{"compound": "amorphous HfO2 on an amorphous In3GaZn2O8 substrate", "system": "Hf atom (bonded to 5 O at 1.99 to 2.18 Å and 1 Zn at 3.06 Å; 2.0 Å from the defect's centre; at the interface) at an O vacancy (charge 0; 0.1 Å into the amorphous HfO2 from the interface) in a stack", "method": "r2SCAN ΔSCF on HSE06 geometries", "remark": "atoms' shifts narrowly missed their lab check; one small model of the interface; the frozen core made Hf's shifts 21% too large in test molecules", "Hf 4f CLS vs. the same atom with the defect absent [eV]": -0.21}
{"compound": "Si(001)-(2×1) with SB steps having rebonded edges and H passivation away from the reaction site", "system": "reaction GeCl4(g) → GeCl3* + Cl* (dissociative adsorption) at the two atoms of the upper terrace's last dimer (bare Si and bare Si), A = 4.73 nm² per surface cell", "method": "transition-state theory on r2SCAN+rVV10", "remark": "this method missed its lab check on barriers", "log10 of the reaction rate per free site in s⁻¹ from the gas at 1 Torr and 400 °C": 2.3, "log10 of the reaction rate per free site in s⁻¹ from the gas at 1 Torr and 600 °C": 2.2, "log10 of the reaction rate per free site in s⁻¹ from the gas at 1 Torr and 800 °C": 2.2, "log10 of the reaction rate per free site in s⁻¹ from the gas at 1 Torr and 1000 °C": 2.2, "base-10 logarithm of the rate constant (s⁻¹) at 400 °C, with the adsorbed state as the initial state": 10.8, "base-10 logarithm of the rate constant (s⁻¹) at 600 °C, with the adsorbed state as the initial state": 11.1}
{"compound": "gallium nitride", "system": "Li–Al defect pair (Li_Ga–Al_Ga), charge 0, spin 1, about C1 symmetry, nucleus: Ga with 4 N at 1.92 to 1.94 Å, 1.94 Å from the atom with the most spin", "method": "r2SCAN on HSE06 geometries", "remark": "the isotropic part lacks core polarization; in a test radical the isotropic part was over 25% off the all-electron value", "Fermi contact term for ⁶⁹Ga [MHz]": -52.0, "anisotropic part (A∥ − a_iso)/2 of the ⁶⁹Ga hyperfine interaction [MHz]": 0.86}
{"compound": "amorphous indium gallium oxide with an atomic In:Ga ratio of 1:5", "system": "In atom (bonded to 6 O at 2.08 to 2.26 Å), defect-free, melt-quenched sample 3", "method": "DFT (r2SCAN)", "remark": "such values missed their lab check, which had only other elements; a learned potential made the glass; the sign means little, as η is near 1", "¹¹⁵In C_Q [MHz]": 138, "quadrupole asymmetry parameter η": 0.90}
{"compound": "interstitial H near the interface of ZrO2/SiO2 on Si(001)", "system": "d = 0.7 Å into a-SiO2 from the first SiO2/ZrO2 interface (interface 2), 1×O in the +1 state, 1×Zr in the -1 state", "method": "hybrid DFT (HSE06)", "remark": "one site in one model; one charge is only metastable; the H stays a proton, with its electrons on the stack's own atoms; this method missed its lab check", "energy of the +1/0 charge transition level above the valence-band maximum of silicon [eV]": 2.61, "separation of the Si conduction-band bottom from the +1/0 charge-state transition level, E_CBM − ε [eV]": -1.48, "E(+1/0) − E_V, with E_V of amorphous SiO2 [eV]": 6.13, "(+1/0) charge transition level below the CBM of amorphous SiO2 [eV]": 1.35, "E(+1/0) − E_V, with E_V of amorphous ZrO2 [eV]": 5.70, "(+1/0) charge transition level below the CBM of amorphous ZrO2 [eV]": -0.63}
{"compound": "a-HfO2 terminated by OH at an areal density of 6.7 nm⁻²", "system": "band of the skeletal bend at Hf bonded to six O (mixed with the skeletal bend at Hf bonded to Cl and six O; antisymmetric Hf-O stretch of OH bonded to two Hf; one mode per cell) at the reacting site after the step O-H* + O-HfCl3* → (O)2HfCl2* + HCl (earlier: HfCl4 binds at O-H and loses Cl as HCl), in-plane cell area of 1.2 nm²", "method": "DFT-PBEsol", "remark": "not checked against measurements; one small patch, and a learned potential made the glass; the product may have lower forms; less sure, as it couples to atoms that were held", "out-of-plane IR intensity per cell [km/mol]": 2.2}
{"compound": "diamond-cubic Ge", "space_group": "Fd-3m", "system": "In on Ge's site next to interstitial F, in its lowest form at each charge", "method": "DFT (r2SCAN)", "relaxation volume of the defect with charge 0 [Å^3]": 25.9, "biaxial strain coefficient of the defect formation energy ((001) plane, tensile positive), lowest value over all orientations, charge state 0 [meV/%]": -153, "upper bound over defect orientations of the formation energy change per unit tensile biaxial strain in the (001) plane, defect charge 0 [meV/%]": -147, "lowest slope of formation energy vs. tensile strain among defect orientations, uniaxial stress along [110], charge 0 [meV/%]": -99, "strain sensitivity of the defect formation energy under [110] uniaxial tensile stress, signed maximum over orientations (q = 0) [meV/%]": -51}
{"compound": "vapor-phase exchange reaction [Pt(acac)2] + SiH2I2 → [Pt(acac)I] + SiH2IOC(CH3)(CHC(CH3)(O))", "system": "acac: acetylacetonate", "method": "r2SCAN-D4//ωB97X-D3(BJ)", "remark": "not checked against measurements; a lower saddle may exist", "activation enthalpy at 298 K relative to the separated reactants on the singlet surface [kJ mol⁻¹]": 114.6}
{"compound": "4H-silicon carbide", "space_group": "P6_3mc, No. 186", "system": "Pd on the Si site (Pd_Si), 4H polytype, charge 0, spin 1, on the hexagonal site of Si, about Cs symmetry, nucleus: Pd with 4 C at 2.03 to 2.10 Å, part of the defect and with the most spin", "method": "r2SCAN on HSE06 geometries", "remark": "transition-metal guests' couplings missed their lab check; the ground state is unsure; the orbital term is left out, and may be large", "b(¹⁰⁵Pd) [A∥ = a + 2b] [MHz]": 12.7}
{"compound": "interstitial Sb in amorphous W4N", "system": "inserted into the largest voids, then relaxed, average over sites", "method": "DFT (r2SCAN)", "remark": "not checked against measurements; a learned potential made the glass", "insertion energy relative to bulk Sb [eV]": 1.86}
{"compound": "non-crystalline In–Ga–Zn oxide with [In]:[Ga]:[Zn] = 1:3:2", "system": "O atom (bonded to 3 Ga; 3.88 Å from the defect) at interstitial H (charge -1; as H on metal; nearest metals Zn at 1.8 Å, In at 2.0 Å, Zn at 2.6 Å, Ga at 2.8 Å and Ga at 2.9 Å)", "method": "DFT (r2SCAN)", "remark": "such values missed their lab check; a learned potential made the glass; usually not the lowest form at this charge", "NQCC C_Q for ¹⁷O [MHz]": 4.98, "quadrupole asymmetry parameter η": 0.46}
{"compound": "one Cl atom on free-standing monolayer h-BN with a single N vacancy", "system": "the relaxed defect's two sides differ, and one is called the upper, where it lands from below", "method": "r2SCAN+rVV10", "calculated E_gap(Γ) for a sheet supercell of 71 atoms [eV]": 4.28}
{"compound": "the reaction Ir(C2H4)2(acac)* → Ir(CH3C(O)CC(CH3)O)(C2H4)2* + H* on Ir(211) precovered with 6.6 CH3 per nm²", "system": "1.82 nm² cell, acac: acetylacetonate", "method": "RPBE//rev-vdW-DF2", "remark": "the barrier may be far too high, as the path may not begin at the reactant's lowest pose; DFT didn't follow the whole path; the reactant is unbound in this method, so this means little", "forward barrier E_a,fwd, referenced to the adsorbed reactant [eV]": 4.15}
{"compound": "bare α-Al2O3(0001)", "system": "reaction Ti(OiPr)4 → Ti(OiPr)3* + OiPr* (dissociative adsorption), in-plane supercell area of 1.37 nm²", "method": "rev-vdW-DF2//r2SCAN+rVV10", "remark": "not checked against measurements", "adsorption energy prior to reaction (negative values indicate binding) [eV]": -5.08, "E(product) − E(separated reactants) [eV]": -5.31, "reaction energy referenced to the separated reactants, for the most favourable site found [eV]": -5.42}
{"compound": "non-crystalline In–Ga–Zn oxide with [In]:[Ga]:[Zn] = 1:3:6", "system": "nearest metal to an H on metal at an O vacancy holding two H (charge 0)", "method": "r2SCAN ΔSCF", "remark": "not checked against measurements; a learned potential made the glass; some sites include a lasting rearrangement of the glass", "mean Ga 2p core-level binding-energy shift over 7 Ga sites (relative to the Ga mean in the defect-free film) [eV]": 0.15, "lowest Ga 2p chemical shift from the mean gallium binding energy in the defect-free film (7 sites where the atom is gallium) [eV]": -0.25, "E_b(Ga 2p, highest of 7 Ga sites) − E_b(Ga 2p, defect-free film mean) [eV]": 0.51, "1σ scatter in ΔE_B(Ga 2p) over 7 sites where the atom is Ga [eV]": 0.26}
{"compound": "the reaction SiClN(CH3)2* → N(CH3)2* + SiCl* on Ni/Si-terminated NiSi(010) (axes b < a < c)", "method": "harmonic transition-state theory on optB88-vdW//rev-vdW-DF2", "remark": "the same calculation in rev-vdW-DF2 missed its lab check on barriers", "log10 k_fwd (s⁻¹) at 200 °C": 10.3, "log10 k_fwd (s⁻¹) at 300 °C": 10.9, "log10 k_fwd (s⁻¹) at 400 °C": 11.2, "base-10 logarithm of the per-site reverse rate constant in s⁻¹ at 300 °C and unit coverages": 11.6}
{"compound": "amorphous gallium zinc oxide with an atomic Ga:Zn ratio of 1:5", "system": "O atom (bonded to 4 Zn; 3.37 Å from the defect) at an O vacancy holding two H (charge +2; as one H on metal and a hydroxyl; the missing O was bonded to 1 Ga and 3 Zn; nearest metals Ga at 1.7 Å, Zn at 2.1 Å, Zn at 2.1 Å, Zn at 2.3 Å and Zn at 3.4 Å)", "method": "DFT (r2SCAN)", "remark": "not checked against measurements; a learned potential made the glass; without the cell's charged background, about 0.2 eV higher per unit of positive charge; with the core hole its sign may differ", "initial-state O 1s core-level binding energy shift relative to the O average in the defect-free film [eV]": 0.09, "initial-state oxygen 1s core-electron binding energy minus that of the same atom without the defect [eV]": 0.00}
{"compound": "amorphous indium gallium oxide with an atomic In:Ga ratio of 1:1", "system": "O atom (bonded to 3 Ga; 1.77 Å from the defect) at interstitial H (charge -1; as a hydroxyl; nearest metals Ga at 2.3 Å, Ga at 2.5 Å, In at 2.6 Å, Ga at 2.6 Å and In at 2.9 Å)", "method": "HSE06 on r2SCAN geometries", "remark": "such values missed their lab check; a learned potential made the glass; metals trap two of the electrons, and in HSE06 such forms are almost never as stable as charge +1; includes a lasting rearrangement of the glass", "NQCC C_Q for ¹⁷O [MHz]": 4.13}
{"compound": "beta-gallium oxide", "system": "Si–Li defect pair (Si_Ga–Li_Ga), charge 0, at a 4-fold site of Ga, C1 symmetry, local vibrational mode: the 3rd highest of 3, mainly a stretch of O-Si", "method": "DFT (r2SCAN)", "remark": "its lab check passed, but had no case like this; may lie within the host's longitudinal optical band", "²⁸Si→³⁰Si isotope shift of the harmonic frequency for the defect's Si atom [1/cm]": -6.6}
{"compound": "amorphous gallium zinc oxide with an atomic Ga:Zn ratio of 5:1", "system": "O atom (bonded to 3 Ga; 2.49 Å from the defect) at an O vacancy holding two H (charge 0; as two H on metals; the missing O was bonded to 3 Ga; nearest metals Ga at 1.7 Å, Ga at 1.9 Å, Ga at 2.0 Å, Ga at 3.2 Å and Zn at 3.2 Å)", "method": "DFT (r2SCAN)", "remark": "not checked against measurements; a learned potential made the glass; includes a lasting rearrangement of the glass; with the core hole its sign may differ", "initial-state O 1s core-level binding energy shift relative to the O average in the defect-free film [eV]": 0.02, "initial-state oxygen 1s core-electron binding energy minus that of the same atom without the defect [eV]": -0.26}
{"compound": "the reaction Rh(acac)2* → Rh(acac)* + acac* on Al/Rh-terminated RhAl(110)", "system": "acac: acetylacetonate", "method": "harmonic transition-state theory on optB88-vdW//rev-vdW-DF2", "remark": "the same calculation in rev-vdW-DF2 missed its lab check on barriers; the barrier may be too low, as DFT didn't follow the whole path; the barrier may be far too high, as the path may not begin at the reactant's lowest pose", "log10 k_fwd (s⁻¹) at 200 °C": 7.2, "log10 k_fwd (s⁻¹) at 300 °C": 8.6, "log10 k_fwd (s⁻¹) at 400 °C": 9.7, "base-10 logarithm of the per-site reverse rate constant in s⁻¹ at 300 °C and unit coverages": 2.9}
{"compound": "a vacancy of Al at the 180° domain wall on (21-30) in wurtzite AlN", "system": "an IDB* with a kink every 2½ cells, whose step moves those kinks, charge -3, one defect per 123 Å² of wall", "method": "HSE06 on r2SCAN+rVV10 geometries", "remark": "not checked against measurements; uncorrected for its images' field, which can attract the wall", "overall barrier to wall passage through the defect, lower-barrier direction [eV]": 2.213, "overall activation energy for the domain wall to cross the defect, harder direction [eV]": 2.253}
{"compound": "non-crystalline In–Ga–Zn oxide with [In]:[Ga]:[Zn] = 1:2:1", "system": "Zn atom (bonded to 4 O; 3.69 Å from the defect) at interstitial H (charge -1; as H on metal; nearest metals Ga at 1.6 Å, Ga at 2.7 Å, Ga at 2.9 Å, Zn at 3.2 Å and Zn at 3.4 Å)", "method": "HSE06 on r2SCAN geometries", "remark": "such values missed their lab check; a learned potential made the glass; usually not the lowest form at this charge", "C_Q (e²qQ/h) of ⁶⁷Zn [MHz]": 12.1}
{"compound": "uncovered (111) face of copper", "system": "surface Cu atom (bonded to 9 Cu, and to N of the adsorbate; 0.2 Å above the adsorbate-free surface's top heavy atom) beside intact adsorbed As(NMe2)3, adsorbed at a surface density of 1.14 × 10¹⁴ per cm²", "method": "r2SCAN on r2SCAN+rVV10 geometries", "initial-state Bader charge of Cu (no core hole) [e]": 0.15, "Bader charge of Cu with the core hole (hole charge included) [e]": 0.65}
{"compound": "vacant Si site near the interface of SiO2 on 4H-SiC(11-20)", "system": "depth 0.7 Å on the 4H-SiC side of interface 1, 3C+1O coordination", "method": "TASK", "remark": "one site in one model; the defect moves or rebonds away from this site; includes a wider rearrangement of the stack; the same calculation in HSE06 missed its lab check", "effective correlation energy U_eff at charge state +1 [eV]": 1.72}
{"compound": "oxygen vacancy (V_O) in the vicinity of the Al2O3/Si(001) interface", "system": "lower Si(001)/Al2O3 interface (no. 2), 1.0 Å into the amorphous Al2O3, site bonded to 2 Al + 1 Si", "method": "TASK", "remark": "one site in one model; one charge is only metastable; a nearby site is lower; a lower state of another sort isn't counted; the same calculation in HSE06 missed its lab check", "energy of the +1/0 charge transition level above the valence-band maximum of silicon [eV]": -0.94}
{"compound": "subsurface interstitial H under the Si-terminated MnP-type RhSi(011) surface", "system": "axes b < a < c, the most weakly bound atom of an adsorbed layer of 10.1 H atoms/nm² (8 per cell), with the others left on the surface, most stable site up to 2.15 Å deep", "method": "rev-vdW-DF2", "remark": "this method missed its lab check on pure metals", "E_rel with respect to H_ads [eV]": 0.90}
{"compound": "gaseous AuBr2", "system": "name: gold dibromide", "method": "B2GP-PLYP-D3(BJ)//ωB97X-D3(BJ)", "remark": "this method's mean absolute error is over its lab check's limit", "adiabatic EA [eV]": 4.27}
{"compound": "slab model of the orthorhombic Pca21 ZrO2 (010) surface (free-standing, 6 cation layers)", "system": "P ∥ c, 2 NH3(ads) per face, 27 Å² cell", "method": "one-shot HSE06 on r2SCAN+rVV10 orbitals and geometries", "remark": "not checked against measurements", "specific surface energy (mean of both faces, relative to the crystal and free NH3 at 0 K) [J/m^2]": 0.58, "ΔE vs. bulk m-phase (P21/c) and free NH3 at 0 K [meV per cation]": 224.2}
{"compound": "COOH on Mo(321) at an initial Cp coverage of 2.4 nm⁻²", "system": "in-plane cell area 1.67 nm²", "method": "r2SCAN+rVV10//rev-vdW-DF2", "remark": "the same calculation in rev-vdW-DF2 missed its lab check on clean surfaces; the layer has a lower arrangement that the search missed", "E_form (ref. H2O(g), CH4(g), H2(g)) [eV]": 0.74}
{"compound": "amorphous gallium zinc oxide with an atomic Ga:Zn ratio of 1:1", "system": "Ga atom (bonded to 4 O; 3.52 Å from the defect) at an O vacancy holding two H (charge 0; as two H on metals; the missing O was bonded to 2 Ga and 1 Zn; nearest metals Ga at 1.8 Å, Zn at 2.0 Å, Zn at 3.0 Å, Zn at 3.1 Å and Ga at 3.2 Å)", "method": "LAK on r2SCAN geometries", "remark": "such values missed their lab check; a learned potential made the glass; includes a lasting rearrangement of the glass; the sign means little, as η is near 1", "⁷¹Ga C_Q [MHz]": 11.9}
{"compound": "anatase TiO2", "space_group": "I41/amd", "system": "Cu on Ti's site, net spin 4 μB at charge +1 and 3 μB at charge 0", "method": "HISS", "remark": "the same atoms are lower as another defect; such values missed their lab check", "classical (Franck-Condon) emission energy for radiative electron capture at charge +1 [eV]": 1.92}